* HfScGa₄ (No. 47), superlattice, 1/1 stacking: SevenNet-0 (machine-learned potential) E_form -0.47 eV/atom